Computed values

| compound | space group | system | functional | remark | highest optical phonon frequency at Γ [cm^-1] |
|---|---|---|---|---|---|
| Mg<sub>2</sub>SnGeAs<sub>4</sub> | No. 82 | - | r2SCAN | without LO-TO splitting | 298 |
| MgBiO3 | R-3 | - | MACE-MPA-0 (machine-learned potential) | without LO-TO splitting | 551 |
| Cu3In | Pm-3m | on the lattice of Ag3In | LDA | without LO-TO splitting | 101 |
| LiY<sub>4</sub>Zn<sub>2</sub>Al | No. 166 | - | PET-OMAD-S (machine-learned potential) | without LO-TO splitting | 315 |
| RbNaMgO<sub>2</sub> | No. 15 | external pressure of 20 GPa | r2SCAN | without LO-TO splitting | 763 |
| InGa<sub>3</sub>AlN<sub>5</sub> | No. 44 | - | PET-OMat-S (machine-learned potential) | without LO-TO splitting | 713 |
| 2H-YCuO<sub>2</sub> | No. 194 | - | r2SCAN | without LO-TO splitting | 737 |
| Cd<sub>3</sub>ZnSeTe<sub>3</sub> | No. 8 | - | PBEsol | without LO-TO splitting | 188 |
| TaTiN<sub>2</sub> | No. 31 | - | PBEsol | without LO-TO splitting | 627 |
| InGa<sub>2</sub>PBi<sub>2</sub> | No. 119 | - | r2SCAN | without LO-TO splitting | 290 |
| Sc<sub>2</sub>AgGa<sub>3</sub> | No. 25 | - | r2SCAN | without LO-TO splitting | 246 |
| LaYS<sub>2</sub> | No. 123 | - | MACE-MPA-0 (machine-learned potential) | without LO-TO splitting | 266 |
| Ca2Si3O8 | C2/m | - | r2SCAN | without LO-TO splitting | 814 |
| KLiPdF6 | P312 | - | PBEsol | without LO-TO splitting | 599 |
| TiTeHI | No. 160 | - | PET-OMat-S+D3(BJ) (machine-learned potential) | without LO-TO splitting | 809 |
| Ti<sub>2</sub>Ru<sub>2</sub>C<sub>3</sub> | No. 12 | - | PBEsol | without LO-TO splitting | 727 |
| Fr<sub>2</sub>Tl<sub>2</sub>I<sub>3</sub>Br | No. 6 | ε_[001] = -2%, uniaxial | PBEsol | without LO-TO splitting | 73 |
| MoNi<sub>2</sub> | No. 63 | - | HSE06 | without LO-TO splitting | 291 |
| GeBi4Te7 | P-3m1 | -2% biaxial strain in the (0001) plane | r2SCAN+rVV10 | without LO-TO splitting | 159 |
| Nb<sub>3</sub>Rh | No. 225 | - | HISS | without LO-TO splitting | 246 |
| CaPdZn | No. 74 | - | PBEsol | without LO-TO splitting | 218 |
| Au<sub>3</sub>NbSe<sub>4</sub> | No. 215 | - | r2SCAN | without LO-TO splitting | 265 |
| CsCdP | No. 187 | - | PBEsol | without LO-TO splitting | 270 |
| Rb<sub>2</sub>Cu<sub>2</sub>SSe | No. 38 | - | PBEsol | without LO-TO splitting | 413 |